1. ordered MoSi0.5Ge1.5 [Pmc21, orthorhombic], neutral Ge interstitial, 24-atom simulation cell, with respect to the elemental phases: PET-MAD-S 1.6 (machine-learned potential) formation energy 5.25 eV
2. kyanite (Al2SiO5), neutral Si vacancy defect (site 1 of 2), 32-atom supercell: DFT-LDA net spin moment of the cell 4 μB
3. CdHgTe2 [P3m1]: Stillinger-Weber (force field) volume 33.8 Å³ per atom
4. ordered W0.5Mo0.5Se2 [P-6m2, hexagonal], neutral Se-on-W antisite, 24-atom supercell: PBE+D3(BJ) mean outward shift of the defect site's first shell of neighbours 0.079 Å, largest shift of a host atom 0.152 Å
5. Na-Y-Bi compound NaYBi [I4/mmm, tetragonal]: DFT (PBEsol) formation energy -0.45 eV per atom
6. InGa4AlP6 (indium gallium aluminum phosphide) [P3m1, trigonal]: DFT (PBE) lattice constant a 3.933 Å, lattice constant c 19.47 Å
7. ordered Mg0.5Cd0.5Se [P3m1, trigonal], (11-20) face, film 8.6 angstroms in thickness: DFT (PBEsol) surface energy 0.41 J/m²
8. In2AlP2As [P3m1, trigonal], (11-20) face, film 10.4 angstroms in thickness: HSE06@PBE ionization potential 5.68 eV
9. Co2Ag2Al3 [Cm]: PW91 calculated band gap 0.00 eV
10. AuCuSn2 [P-3m1], (10-10) surface, 3.7 Å film: WC work function 4.33 eV
11. Co3NiSi4 (cobalt nickel silicide) [P21, monoclinic], (001) face, film 8.9 angstroms in thickness: DFT (r2SCAN) density of states within about 0.2 eV of the Fermi level 0.477 states/eV per atom
12. Sc-In compound Sc3In [Pm-3m, cubic], (111) face, film 7.7 angstroms in thickness: DFT (PBEsol) surface energy 1.29 J/m²
13. HfSi2N4 [P21/m, monoclinic]: DFT (PBEsol) formation energy -1.28 eV per atom
14. SnSi2 (tin silicide) [P3m1, trigonal], (11-20) face, H-terminated 4.1 Å slab: r²SCAN+D3(BJ) ionization potential 5.17 eV
15. Cs8N2BrCl [F-43m, cubic]: DFT (r2SCAN) highest zone-centre vibration of the computed cell 221.7 cm⁻¹
16. Pb2SnGeCl8 [P2/m, monoclinic]: PET-OMat-S (machine-learned potential) (remark: doubtful: the cell and its end members may not have kept one structure) energy of mixing from PbSnCl4 and PbGeCl4 in the R-3m structure 2.348 meV/atom